First-principles data

ScAlGe2 in I4/mmm was studied in r²SCAN, where its reflection dip wavelength λ_dip equals 660 nm and its reflectivity at the dip wavelength equals 59 %.

AgCu3Sc4 in P4/mmm was studied in r²SCAN, where its reflection dip wavelength λ_dip equals 480 nm and its reflectivity at the dip wavelength equals 29 %.

Within r²SCAN, Ca2CoCuN in P4/mmm is found to have a reflection dip wavelength λ_dip of 530 nm and a reflectivity at the dip wavelength of 43 %.

Within r²SCAN, Pt4Sn5 in P63/mmc is found to have a reflection dip wavelength λ_dip of 620 nm and a reflectivity at the dip wavelength of 52 %.